DFT results

Task: estimate the r²SCAN+rVV10 result for the RP-type layered perovskite Sr₅Ti₄O₁₃ (cell relaxed at zero pressure) (remark: not checked against measurements).
Answer: energy relative to 4 perovskite SrTiO3 + 1 rock-salt SrO -243.8 meV per formula unit